First-principles data

[PBEsol+SOC] RhTiSc (No. 129) (remark: doubtful: it includes the strain energy of another functional's geometry): formation energy = -0.58 eV/atom
[HSE06] AlZn2YSi (No. 44): formation energy = -0.42 eV/atom
[r²SCAN+SOC] Au5Ca (No. 191) (remark: doubtful: it includes the strain energy of another functional's geometry): formation energy = -0.44 eV/atom
[HSE06] ZnCd3S2Te2 (No. 156): formation energy = -0.67 eV/atom
[LDA] Pt2ZrS2Se4 (No. 12): formation energy = -0.80 eV/atom
[optB88-vdW] Cu2GeTe3 (No. 44) (remark: doubtful: it includes the strain energy of another functional's geometry): formation energy = -0.07 eV/atom [experiment: Cu2GeTe3 (phase not stated): formation enthalpy = -92 kJ/mol, or -0.159 eV/atom (298 K, EMF)]
[LDA] PdNiV4 (No. 65) (remark: doubtful: it includes the strain energy of another functional's geometry): formation energy = -0.14 eV/atom
[r²SCAN+SOC] HgAg2GeSe3Te (No. 8): formation energy = -0.22 eV/atom
[SevenNet-0 (machine-learned potential)] AuIn2 (I4/mcm): formation energy = -0.16 eV/atom [experiment: AuIn2 (Fm-3m): formation enthalpy = -18 kcal/mol (298.15 K)]
[r2SCAN] PtFeCaSi2 (No. 119): formation energy = -0.67 eV/atom
[rSCAN] Al2Se2ClBr (No. 8) (remark: doubtful: it includes the strain energy of another functional's geometry): formation energy = -1.29 eV/atom
[LDA] Sn3Mg3S4Se2 (No. 156): formation energy = -0.96 eV/atom
[PET-OMat-S (machine-learned potential)] HgP2 (No. 33): formation energy = 0.05 eV/atom
[r2SCAN] VPdGa (P-62m): formation energy = -0.32 eV/atom
[PET-MAD-S 1.6 (machine-learned potential)] Sc6As3Te2Se (No. 12): formation energy = -1.59 eV/atom
[PBEsol] NbTaK2O6 (No. 160): formation energy = -2.70 eV/atom